Compound, Symmetry, System, Method, Remark, Calculated energy gap [eV], expt.
tetragonal F2 O1 Se2 Sr2 Zn2, I4/mmm, -, sX-LDA, -, 3.24, -
orthorhombic ruthenium diselenide, Pnnm, -, HSE03, -, 1.39, RuSe2 (Pa-3): band gap = 0.9 eV
rhombohedral Bi1 Cl6 Cs1 Cu2, R-3, -, PBEsol, -, 2.06, -
monoclinic Cd1 Hg2 In3 S3 Sb3, Cm, -, HSE06, "doubtful: the k-mesh, or the interpolation on it, may be too coarse", 0.36, -
Nb2Mo5W, I4/mmm, -, HSE06, -, 0.00, -
hexagonal Au1 C2 S1 V4, P-6m2, -, PBEsol+DMFT, -, 0.00, -
hexagonal Be1 Cd2 S1 Te2, P63mc, keeping the BeZn2STe2 lattice, r2SCAN0, -, 2.37, -
AgAlC4P2N2, Cmm2, -, r2SCAN, -, 3.54, -